Calculations on a top Zn atom (originally bonded to 4 F and 1 O) carrying 1 Br (the surface has 1 F fewer) on fluorinated wurtzite ZnO(10-10), with 11.9 F per nm² (1.34 nm² cell) with r2SCAN+rVV10 (remark: the surface is metastable, as it has a lower form) yield an atoms-in-molecules (AIM) Bader charge of Zn of 1.33 e, an outward displacement of the Zn atom of 0.05 angstrom, a smallest bond length linking the zinc atom to the surface of 1.94 angstrom and a number of surface atoms still bonded to the Zn atom of 4.